Calculated properties

According to harmonic transition-state theory on optB88-vdW//rev-vdW-DF2, the elementary step AlClF<sub>2</sub>* → AlClF* + F* at the Al/Co-terminated (110) surface of CoAl (remark: the same calculation in rev-vdW-DF2 missed its lab check on barriers) has a log10 of the forward rate coefficient in s⁻¹ at 200 °C of 5.3, a log10 of the forward rate coefficient in s⁻¹ at 300 °C of 6.6, a log10 of the forward rate coefficient in s⁻¹ at 400 °C of 7.5, a log10 k<sub>b</sub> (s⁻¹ per site, unit coverages) at 300 °C of 11.4 and a log10 of the reaction probability per gas-surface collision at 300 °C of 0.0. At the harmonic transition-state theory on optB88-vdW//rev-vdW-DF2 level, the dissociation of adsorbed hfac into CF<sub>3</sub>C(O)CC(CF<sub>3</sub>)O* and H* on Ru(0001) (hfac: hexafluoroacetylacetonate) (remark: the same calculation in rev-vdW-DF2 missed its lab check on barriers) shows a log10 of the forward rate coefficient in s⁻¹ at 200 °C of 5.0, a log10 of the forward rate coefficient in s⁻¹ at 300 °C of 6.6, a log10 of the forward rate coefficient in s⁻¹ at 400 °C of 7.7 and a log10 k<sub>b</sub> (s⁻¹ per site, unit coverages) at 300 °C of 5.7. At the harmonic transition-state theory on r2SCAN+rVV10//rev-vdW-DF2 level, O atom transfer from adsorbed HCO to the Si-terminated (112) surface of tetragonal MoSi<sub>2</sub>, leaving CH* (remark: the same calculation in rev-vdW-DF2 missed its lab check on barriers) shows a log10 of the forward rate coefficient in s⁻¹ at 200 °C of 3.5, a log10 of the forward rate coefficient in s⁻¹ at 300 °C of 5.2 and a log10 of the forward rate coefficient in s⁻¹ at 400 °C of 6.4. At the harmonic transition-state theory on r2SCAN+rVV10//rev-vdW-DF2 level, the loss of one H atom from adsorbed CHCF<sub>2</sub> to the Ir(111) surface, leaving CCF<sub>2</sub>* and H* (remark: the same calculation in rev-vdW-DF2 missed its lab check on barriers) shows a log10 of the forward rate coefficient in s⁻¹ at 200 °C of 10.8, a log10 of the forward rate coefficient in s⁻¹ at 300 °C of 11.2, a log10 of the forward rate coefficient in s⁻¹ at 400 °C of 11.5 and a log10 k<sub>b</sub> (s⁻¹ per site, unit coverages) at 300 °C of 7.6. According to harmonic transition-state theory on rev-vdW-DF2, the reaction Ti(CH3CH(CH3)OH)(CH3CH(CH3)O)2(NH2)* → Ti(CH3CH(CH3)O)2(NH2)* + CH3CH(CH3)OH* on N/Ti-terminated TiN(100) (remark: this method missed its lab check on barriers) has a log10 of the forward rate coefficient in s⁻¹ at 200 °C of 7.5, a log10 of the forward rate coefficient in s⁻¹ at 300 °C of 8.5, a log10 of the forward rate coefficient in s⁻¹ at 400 °C of 9.3 and a log10 k<sub>b</sub> (s⁻¹ per site, unit coverages) at 300 °C of 10.7. At the harmonic transition-state theory on optB88-vdW//rev-vdW-DF2 level, *RhCl(PF₃)₂ + *AlH₂ → *Rh(PF₃)₂ + *AlH₂Cl on the mixed Al/Rh-terminated RhAl(110) surface (remark: the same calculation in rev-vdW-DF2 missed its lab check on barriers; the barrier may be far too high, as the path may not begin at the reactant's lowest pose; no saddle was found on the path) shows a log10 of the forward rate coefficient in s⁻¹ per surface site at 200 °C, for unit coverages of the reactants of 6.6, a log10 of the forward rate coefficient in s⁻¹ per surface site at 300 °C, for unit coverages of the reactants of 7.8, a log10 of the forward rate coefficient in s⁻¹ per surface site at 400 °C, for unit coverages of the reactants of 8.7 and a log10 k<sub>b</sub> (s⁻¹ per site, unit coverages) at 300 °C of -4.8. At the harmonic transition-state theory on r2SCAN+rVV10//rev-vdW-DF2 level, the reaction cyclo[C(CH2CH2)CHCHCHCH]* + O* → cyclo[C(CHCH2)CHCHCHCH]* + OH* on Mo(110) (remark: the same calculation in rev-vdW-DF2 missed its lab check on barriers) shows a log10 of the forward rate coefficient in s⁻¹ per surface site at 200 °C, for unit coverages of the reactants of 2.7, a log10 of the forward rate coefficient in s⁻¹ per surface site at 300 °C, for unit coverages of the reactants of 4.6, a log10 of the forward rate coefficient in s⁻¹ per surface site at 400 °C, for unit coverages of the reactants of 5.9 and a log10 k<sub>b</sub> (s⁻¹ per site, unit coverages) at 300 °C of 5.9. According to harmonic transition-state theory on optB88-vdW//rev-vdW-DF2, the reaction Rh(acac)(CO)2* → Rh(CH3C(O)CHC(CH2)O)(CO)2* + H* on Rh(111) precovered with 1.3 acac per nm² (1.57 nm² cell, acac: acetylacetonate) (remark: the same calculation in rev-vdW-DF2 missed its lab check on clean surfaces' barriers; may be too fast, as any rise to the separated fragments isn't counted) has a log10 of the forward rate coefficient in s⁻¹ at 200 °C of 7.9, a log10 of the forward rate coefficient in s⁻¹ at 300 °C of 8.8, a log10 of the forward rate coefficient in s⁻¹ at 400 °C of 9.4 and a log10 of the reactive uptake coefficient at 300 °C, excluding site blocking by the layer of 0.0. According to harmonic transition-state theory on RPBE//rev-vdW-DF2, the reaction TiCpCl3* + Si* → TiCpCl2* + SiCl* on Si-terminated C49-TiSi2(021) (axes a < c < b) (remark: a lower path, on which other bonds change too, may exist; the barrier may be too low, as DFT didn't follow the whole path) has a log10 of the forward rate coefficient in s⁻¹ per surface site at 200 °C, for unit coverages of the reactants of 6.5, a log10 of the forward rate coefficient in s⁻¹ per surface site at 300 °C, for unit coverages of the reactants of 7.3 and a log10 of the forward rate coefficient in s⁻¹ per surface site at 400 °C, for unit coverages of the reactants of 7.9. At the harmonic transition-state theory on optB88-vdW//rev-vdW-DF2 level, the SiH* ⟶ H* + Si* dissociation on the Si-terminated (10-12) facet of NbSi<sub>2</sub> (remark: the same calculation in rev-vdW-DF2 missed its lab check on barriers) shows a log10 of the forward rate coefficient in s⁻¹ at 200 °C of 5.7, a log10 of the forward rate coefficient in s⁻¹ at 300 °C of 7.1, a log10 of the forward rate coefficient in s⁻¹ at 400 °C of 8.1 and a log10 k<sub>b</sub> (s⁻¹ per site, unit coverages) at 300 °C of 6.7. At the harmonic transition-state theory on r2SCAN+rVV10//rev-vdW-DF2 level, cyclo[CCHCHCHCH]* → cyclo[CCCHCHCH]* + H* on Al/Ir-terminated IrAl(110) (remark: the same calculation in rev-vdW-DF2 missed its lab check on barriers) shows a log10 of the forward rate coefficient in s⁻¹ at 200 °C of 9.9, a log10 of the forward rate coefficient in s⁻¹ at 300 °C of 10.5, a log10 of the forward rate coefficient in s⁻¹ at 400 °C of 10.9 and a log10 k<sub>b</sub> (s⁻¹ per site, unit coverages) at 300 °C of 4.8. At the harmonic transition-state theory on RPBE//rev-vdW-DF2 level, the elementary step MoO<sub>2</sub>(NH)Br* → MoO<sub>2</sub>(HBr)N* on β-Mo<sub>2</sub>N(001) with Mo/N termination (remark: the program warned about an electronic state; a reactant or product has no intact minimum) shows a log10 of the forward rate coefficient in s⁻¹ at 200 °C of -7.3, a log10 of the forward rate coefficient in s⁻¹ at 300 °C of -3.6 and a log10 of the forward rate coefficient in s⁻¹ at 400 °C of -1.0. At the harmonic transition-state theory on RPBE//rev-vdW-DF2 level, H loss from CH<sub>3</sub>NCH<sub>2</sub>* to give CH<sub>3</sub>NCH* and H* on the N-terminated (10-11) facet of epsilon-TaN shows a log10 of the forward rate coefficient in s⁻¹ at 200 °C of 7.4, a log10 of the forward rate coefficient in s⁻¹ at 300 °C of 8.3, a log10 of the forward rate coefficient in s⁻¹ at 400 °C of 9.0, a log10 k<sub>b</sub> (s⁻¹ per site, unit coverages) at 300 °C of 2.1 and a log10 of the reaction probability per gas-surface collision at 300 °C of 0.0. According to harmonic transition-state theory on RPBE//rev-vdW-DF2, the elementary step SiH<sub>3</sub>CH<sub>3</sub>* → SiH<sub>2</sub>CH<sub>3</sub>* + H* at the Ni/Si-terminated (111) surface of NiSi (remark: the reactant is unbound in this method, so this means little) has a log10 of the forward rate coefficient in s⁻¹ at 200 °C of 8.3, a log10 of the forward rate coefficient in s⁻¹ at 300 °C of 8.9 and a log10 of the forward rate coefficient in s⁻¹ at 400 °C of 9.3. At the harmonic transition-state theory on r2SCAN+rVV10//rev-vdW-DF2 level, the reaction CH3CHOH* → CH3CHO* + H* on W(110) (remark: the same calculation in rev-vdW-DF2 missed its lab check on barriers) shows a log10 of the forward rate coefficient in s⁻¹ at 200 °C of 9.1, a log10 of the forward rate coefficient in s⁻¹ at 300 °C of 9.7, a log10 of the forward rate coefficient in s⁻¹ at 400 °C of 10.2 and a log10 k<sub>b</sub> (s⁻¹ per site, unit coverages) at 300 °C of -4.4. At the harmonic transition-state theory on r2SCAN+rVV10//rev-vdW-DF2 level, the elementary step CCCC* → CCC* + C* on NiAl(110) with mixed Al/Ni termination (remark: the same calculation in rev-vdW-DF2 missed its lab check on barriers) shows a log10 of the forward rate coefficient in s⁻¹ at 200 °C of -2.8, a log10 of the forward rate coefficient in s⁻¹ at 300 °C of -0.1, a log10 of the forward rate coefficient in s⁻¹ at 400 °C of 1.7 and a log10 k<sub>b</sub> (s⁻¹ per site, unit coverages) at 300 °C of -0.4.